{"formula": "Pb7Se6Te", "sg": "#160", "xc": "MACE-MPA-0 (machine-learned potential)", "formation energy per atom [eV atom⁻¹]": -0.4}
{"formula": "TaPd6Al", "sg": "#123", "xc": "DFT-HSE06", "volume per atom [A^3/atom]": 15}